First-principles data

Within r²SCAN on r²SCAN+rVV10 geometries, a C atom (in a molecule with no bond to the surface; bonded to 2 H, C and S) of intact adsorbed EtSH on amorphous SiO2 with 4.1 OH per nm² (coverage 0.69 per nm²) (remark: one small patch, and a learned potential made the glass; the surface is metastable, as it has a lower form) is found to have an initial-state Bader charge of C (no core hole) of -0.06 e, a q_Bader(C) with the core hole (hole charge included) of -1.06 e and a Bader electron gain ΔN of the adsorbate in response to core ionization (overestimates the transferred charge) of 0.07.

Within r²SCAN on r²SCAN+rVV10 geometries, a C atom (bonded to 2 N, and to 3 Mo of the surface) of intact adsorbed 1,3-dimethylimidazol-2-ylidene on Mo(110) (clean surface) (surface coverage 0.89 nm⁻²) is found to have an initial-state Bader charge of C (no core hole) of 0.13 e, a q_Bader(C) with the core hole (hole charge included) of -0.51 e and a Bader electron gain ΔN of the adsorbate in response to core ionization (overestimates the transferred charge) of 0.89.

A C atom (in CH3Al; bonded to 3 H and Al) of reacted AlHMe2 (split into CH3Al (on Co and Si), H (on Co and Si) and CH3 (on Si)) on clean Si-Co-Si trilayer-terminated CoSi2(111) (surface coverage 0.91 nm⁻²) was studied in r²SCAN on r²SCAN+rVV10 geometries (remark: other products may be lower), where its initial-state Bader charge of C (no core hole) equals -0.73 e, its q_Bader(C) with the core hole (hole charge included) equals -1.35 e and its Bader electron gain ΔN of the adsorbate in response to core ionization (overestimates the transferred charge) equals 0.47.

Within r²SCAN on r²SCAN+rVV10 geometries, a C atom (bonded to 3 H and Al; one of 2 alike) of intact adsorbed AlMe2Cl on bare amorphous Al2O3 (coverage 0.90 per nm²) (remark: one small patch, and a learned potential made the glass; at best metastable, as a reacted form is lower) is found to have an initial-state Bader charge of C (no core hole) of -0.75 e, a q_Bader(C) with the core hole (hole charge included) of -1.40 e, a Bader electron gain ΔN of the adsorbate in response to core ionization (overestimates the transferred charge) of 0.06 and an initial-state C 1s CLS range over like atoms (max − min) of 0.20 eV.

A C atom (bonded to 2 H, O and C; C-O 1.50 Å, C-C 1.50 Å) of intact adsorbed Si(OEt)4 on bare Si(100), with buckled dimers (p(2×2)) (coverage 0.85 per nm²) was studied in r²SCAN on r²SCAN+rVV10 geometries (remark: at best metastable, as a reacted form is lower), where its initial-state Bader charge of C (no core hole) equals 0.29 e.

Within r²SCAN on r²SCAN+rVV10 geometries, a C atom (bonded to O and Ru, and to 3 Ru of the surface; one of 3 alike) of intact adsorbed tricarbonyl(1,3-cyclohexadiene)ruthenium on Ru(0001) (clean surface) (surface coverage 0.99 nm⁻²) (remark: at best metastable, as a reacted form is lower) is found to have an initial-state Bader charge of C (no core hole) of 0.43 e, a q_Bader(C) with the core hole (hole charge included) of -0.26 e, a Bader electron gain ΔN of the adsorbate in response to core ionization (overestimates the transferred charge) of 1.07 and an initial-state C 1s CLS range over like atoms (max − min) of 0.10 eV.

A C atom (in C3NiO3; bonded to O and Ni) of reacted Ni(CO)4 (split into C3NiO3 (on Al and Ni) and CO (on Ni)) on clean (110)-oriented NiAl surface (surface coverage 1.08 nm⁻²) was studied in r²SCAN on r²SCAN+rVV10 geometries (remark: other products may be lower), where its initial-state Bader charge of C (no core hole) equals 1.04 e, its q_Bader(C) with the core hole (hole charge included) equals 0.38 e and its Bader electron gain ΔN of the adsorbate in response to core ionization (overestimates the transferred charge) equals 1.04.

A C atom (in C2F3O2; bonded to 2 O and C) of the adsorbed product of the step OH* + CF3COOH → O2CCF3* + H2O on hydroxylated monoclinic HfO2(-111), with 2.3 terminal OH and 2.3 bridging OH per nm² (coverage 0.76 per nm²) was studied in r²SCAN on r²SCAN+rVV10 geometries (remark: the product may have lower forms; less sure, as electrons probably drifted into a level that the hole pulls down), where its q_Bader(C) with the core hole (hole charge included) equals 0.58 e and its Bader electron gain ΔN of the adsorbate in response to core ionization (overestimates the transferred charge) equals 0.32.